r2SCAN+rVV10 run on amorphous phase of Ta2O5, reaction Ta-O + H2S → Ta-SH + H-O of one molecule with one Ta-O bond, unreacted host alone, at one 1.84 Å bond selected for a low saddle-point energy, between the attacked Ta (bonded to 6 O) and the leaving O (bonded to 2 Ta, bond angle 141°) (remark: a learned potential made the glass) finished: Bader charge on Ta at the site of attack = 2.98 e, Bader charge q(O) of the leaving atom = -1.14 e
r2SCAN+rVV10 run on amorphous phase of Ta3N5, reaction Ta-N + CH3OH → Ta-OCH3 + H-N of one molecule with one Ta-N bond, at one 1.91 Å Ta–N bond chosen for a low-energy product, with the attacked Ta bonded to 6 N and the leaving N bonded to 3 Ta at 95° and 112° to the bond, in the product (remark: a learned potential made the glass; other bonds change too; the molecule falls apart with no barrier; the attacked bond doesn't fully break) finished: Bader charge on Ta at the site of attack = 2.59 e, Bader charge q(N) of the leaving atom = -1.51 e, Bader charge on the O atom of the molecule = -1.23 e, transferred-H Bader charge = 0.46 e